DFT results

* pyrochlore Y2Pt2O7: r2SCAN+rVV10 net magnetization 0.00 Bohr magnetons per atom
* TiV2O7 in Pa-3: r2SCAN+U net magnetization 0.00 Bohr magnetons per atom
* yttrium mononitride in P6_3/mmc, hexagonal: r2SCAN net magnetization 0.00 Bohr magnetons per atom
* TiSiTe4 in Cmc2_1, orthorhombic: r2SCAN+rVV10 net magnetization 0.00 Bohr magnetons per atom
* Ir10Cu2Au16Be12Cd2Al3 in C2/m, monoclinic: r2SCAN net magnetization 0.00 Bohr magnetons per atom
* FeSi22O44(PO4) in P1: PBE0 (remark: the magnetic order is undecided) net magnetization 0.07 Bohr magnetons per atom
* AgPt3O4 in Pm-3n: r2SCAN net magnetization 0.00 Bohr magnetons per atom
* MnTiN2 in Pna2_1, orthorhombic: r2SCAN net magnetization 0.00 Bohr magnetons per atom